Calculated properties

Calculations on the (11$\bar{2}$0) surface of RbCrVCl$_6$ [P312, no. 149] (9.3 Å film) with HSE12s (remark: doubtful: the result may owe much to the strain of another method's geometry) yield a largest atomic spin magnetic moment of 3.475 μ_B.